Within r²SCAN+rVV10, the band of the bend of OH bonded to Hf and Si (mixed with the bend of OH bonded to Hf; Hf-O stretch of OH bonded to Hf; the lower in wavenumber of 2 such; 2 modes per cell) at the reacting site before the step Hf-O-H* + SiMe3(NMe2) → Hf-O-SiMe3* + HNMe2 (earlier: HfCl4 binds at O-H and loses Cl as HCl, then H2O replaces the grafted group's Cl with OH, releasing HCl (three times)) on (101)-oriented alpha-cristobalite SiO2 with 4.9 Q3 Si-OH surface sites per nm² (lateral cell size 1.6 nm²) (remark: such values missed their lab check in r2SCAN+rVV10; less sure, as it couples to atoms that were held) is found to have a harmonic wavenumber (intensity-weighted mean) of 534 cm-1 and a harmonic wavenumber with D in place of H of 423 cm-1.